First-principles data

compound  system  method  remark  result
Hf₂₃.₃Al₁₃.₇O₅₄.₈N₈.₂ glass  -  r2SCAN with HSE06's shift  a learned potential made the glass  theoretical Tauc-plot optical bandgap 4.374 eV; refractive index (633 nm) 2.075
amorphous Zr75La17Hf8 oxide  -  r2SCAN+rVV10  a learned potential made the glass  density 5.993 g/cc; Young's modulus 129.155 GPa; average cation coordination 6.627; mean nearest-neighbour bond distance 2.200 Å; formation energy per atom (E_form) -3.700 eV per atom
amorphous Y45Ta24Ti22Sc9 oxide  -  r2SCAN+rVV10  a learned potential made the glass; this method failed its lab check; its conductivities tend to be low  Allen-Feldman thermal conductivity at 300 K 0.880 W/m-K; heat diffusivity at 300 K 0.359 mm²/s
amorphous 29.9Al$_{2}$O$_{3}$-49.4ZrO$_{2}$-20.8HfO$_{2}$ (mol%)  -  r2SCAN+rVV10  a learned potential made the glass; this method failed its lab check; its conductivities tend to be low  Allen-Feldman thermal conductivity at 300 K 1.02 W/m-K; heat diffusivity at 300 K 0.402 mm²/s
amorphous Ti88La12 oxide  -  r2SCAN+rVV10  a learned potential made the glass  harmonic heat capacity at 500 K 0.722 J/g·K; harmonic heat capacity at 600 K 0.749 J/g·K
Hf₃₅.₂Lu₃.₉O₃₀.₅N₃₀.₅ glass  -  r2SCAN+rVV10  a learned potential made the glass  harmonic heat capacity at 100 K 0.108 J/g·K; harmonic heat capacity at 150 K 0.155 J/g·K; harmonic heat capacity at 200 K 0.192 J/g·K; harmonic heat capacity at 250 K 0.221 J/g·K; harmonic heat capacity at 300 K 0.241 J/g·K; harmonic heat capacity at 400 K 0.268 J/g·K
tin indium gallium tungsten oxide glass (Sn₀.₃₁In₀.₃Ga₀.₂₂W₀.₁₇O₁.₉₁)  -  r2SCAN+rVV10  a learned potential made the glass  density 6.42 g/cc
La₂Si₂O₇ glass  Pt substituting for Si, site-mean value, Fermi energy at the valence band edge, chemical potentials set by face-centered cubic platinum and by elemental silicon  r2SCAN meta-GGA  the same calculation in HSE06 failed its lab check; a learned potential made the glass  E_form for charge state +1 8.36 eV; E_form for charge state 0 8.91 eV; E_form for charge state -1 10.24 eV; E_form for charge state -2 12.11 eV; E_form for charge state -3 15.36 eV; E_form for charge state -4 18.18 eV
Y₂O₃ glass  N in an interstitial position  HSE06 hybrid DFT  this method failed its lab check; a learned potential made the glass  site-to-site standard deviation of the ε(+1/0) transition level relative to the valence band maximum 0.36 eV; site-to-site standard deviation of the ε(0/-1) transition level relative to the valence band maximum 0.29 eV; site-to-site standard deviation of the ε(-1/-2) transition level relative to the valence band maximum 0.07 eV; site-to-site standard deviation of the ε(-2/-3) transition level relative to the valence band maximum 0.32 eV; site-to-site standard deviation of the ε(+1/-1) transition level relative to the valence band maximum 0.28 eV; site-to-site standard deviation of the ε(-1/-3) transition level relative to the valence band maximum 0.19 eV
non-crystalline Co-Ge-Zr-B (13 at.% Ge, 9 at.% Zr and 5 at.% B, balance Co)  -  r2SCAN meta-GGA  a learned potential made the glass  harmonic heat capacity at 500 K 0.394 J/g·K; harmonic heat capacity at 600 K 0.398 J/g·K
amorphous Zr32Si17Te51 oxide  -  r2SCAN+rVV10  a learned potential made the glass; this method failed its lab check; its conductivities tend to be low  100 K thermal conductivity by the Allen-Feldman (AF) method 0.329 W/m-K; 150 K thermal conductivity by the Allen-Feldman (AF) method 0.434 W/m-K; 200 K thermal conductivity by the Allen-Feldman (AF) method 0.506 W/m-K; 250 K thermal conductivity by the Allen-Feldman (AF) method 0.557 W/m-K; 400 K thermal conductivity by the Allen-Feldman (AF) method 0.640 W/m-K; 500 K thermal conductivity by the Allen-Feldman (AF) method 0.667 W/m-K
tantalum titanium barium oxide glass (Ta₀.₇₅Ti₀.₁₅Ba₀.₁O₂.₂₇₅)  -  r2SCAN+rVV10  a learned potential made the glass  average Born effective charge of Ba 2.92 e; average Born effective charge of O -2.51 e; average Born effective charge of Ta 6.21 e; average Born effective charge of Ti 5.07 e
hafnium tantalum barium oxide glass (Hf₀.₆₁Ta₀.₃₁Ba₀.₀₈O₂.₀₇₅)  -  r2SCAN+rVV10  a learned potential made the glass; this method failed its lab check; its conductivities tend to be low  Allen-Feldman thermal conductivity at 300 K 0.735 W/m-K; heat diffusivity at 300 K 0.308 mm²/s
non-crystalline Co-Ta (18 at.% Ta, balance Co)  -  r2SCAN meta-GGA  a learned potential made the glass; some cells are partly ordered  density 11.1 g/cc
amorphous Zr51Bi30Ti19 oxide  -  r2SCAN+rVV10  a learned potential made the glass  harmonic heat capacity at 100 K 0.162 J/g·K; harmonic heat capacity at 150 K 0.240 J/g·K; harmonic heat capacity at 200 K 0.300 J/g·K; harmonic heat capacity at 250 K 0.343 J/g·K; harmonic heat capacity at 300 K 0.374 J/g·K; harmonic heat capacity at 400 K 0.412 J/g·K
Si₂₉.₂Y₁₀.₈O₃₁.₂N₂₈.₈ glass  -  r2SCAN+rVV10  a learned potential made the glass  density 3.608 g/cc; Young's modulus 147.568 GPa; average cation coordination 4.668; mean nearest-neighbour bond distance 1.947 Å; formation energy per atom (E_form) -2.256 eV per atom
hafnium lanthanum silicon tantalum oxide glass (Hf₀.₂₈La₀.₂₆Si₀.₂₃Ta₀.₂₃O₁.₉₈₅)  -  r2SCAN meta-GGA  a learned potential made the glass  ε(0) 16.434
tantalum aluminum zirconium oxide glass (Ta₀.₃₉Al₀.₃₇Zr₀.₂₄O₂.₀₁)  -  r2SCAN+rVV10  a learned potential made the glass; this method failed its lab check; its conductivities tend to be low  600 K thermal conductivity by the Allen-Feldman (AF) method 1.00 W/m-K
B₀.₇₀₈N₀.₂₉₂:H glass (28 at.% H, ρ = 2.017 g/cm³)  -  r2SCAN+rVV10  a learned potential made the glass  harmonic heat capacity at 500 K 1.72 J/g·K; harmonic heat capacity at 600 K 1.93 J/g·K
non-crystalline Fe-P (23 at.% P, balance Fe)  -  r2SCAN meta-GGA  a learned potential made the glass  harmonic heat capacity at 100 K 0.252 J/g·K; harmonic heat capacity at 150 K 0.347 J/g·K; harmonic heat capacity at 200 K 0.400 J/g·K; harmonic heat capacity at 250 K 0.430 J/g·K; harmonic heat capacity at 300 K 0.448 J/g·K; harmonic heat capacity at 400 K 0.468 J/g·K
non-crystalline Ti₇B₃  -  r2SCAN meta-GGA  a learned potential made the glass; this method failed its lab check  thermal conductivity at 300 K 4.23 W/m-K; electronic thermal conductivity at 300 K 3.44 W/m-K; lattice thermal conductivity at 300 K 0.79 W/m-K
Si₃₄.₃Ca₃O₄₅.₂N₁₇.₆ glass  -  r2SCAN+rVV10  a learned potential made the glass  average Born effective charge of Ca 2.36 e; average Born effective charge of N -2.05 e; average Born effective charge of O -1.74 e; average Born effective charge of Si 3.14 e
amorphous Hf65Al27Si8 oxide  -  r2SCAN+rVV10  a learned potential made the glass  density 7.50 g/cc
amorphous Si39Al36B25 oxide  -  r2SCAN+rVV10  a learned potential made the glass; the cells have voids  electronic dielectric constant 2.30; static permittivity ε_s 4.88